{"formula": "antiperovskite Mn₃NSn", "case": "single aluminum impurity atom", "xc": "r²SCAN", "remark": "it replaces Sn", "ΔH_sol at saturation [eV]": 1.49, "change in volume on solute incorporation [Å³ per solute atom]": -8.4}
{"formula": "LiBeN₂H₅F₄ (lithium hydrazinium tetrafluoroberyllate)", "sg": "Pna2₁, no. 33", "case": "S_F, crystallographic site 4a located at 0.2, 0.89, 0.8", "xc": "r2SCAN with HSE06 band edges", "(-1/+1) transition level above the valence band [eV]": 3.11, "(-1/+1) transition level below the conduction band [eV]": 4.42}